Within transition-state theory on r²SCAN+rVV10, the reaction Ru(EtCp)2 → C14H17Ru* + H* (by C-H scission; Ru(EtCp)2 = bis(ethylcyclopentadienyl)ruthenium) at a full inhibitor layer of ethanethiol (bound by EtSH → C2H5S* + ½ H2; 6.3 per nm²), less one molecule per cell, on bare ruthenium(0001) (surface cell area 1.57 nm², p = 10 Pa) (remark: not checked against measurements; an unconfirmed saddle; with estimated vibrations) is found to have an Arrhenius parameter Ea for the rate constant from the adsorbed state at 250 °C of 0.76 eV, a log10 of the prefactor of the reaction from the adsorbed state in s⁻¹ at 250 °C of 12.8, a common logarithm of the forward reaction rate coefficient (per second, from the adsorbed state) at 250 °C of 5.5, a lg(k_rev/s⁻¹), T = 250 °C of 8.7 and a base-10 logarithm of the reactive sticking coefficient, 250 °C of -7.5.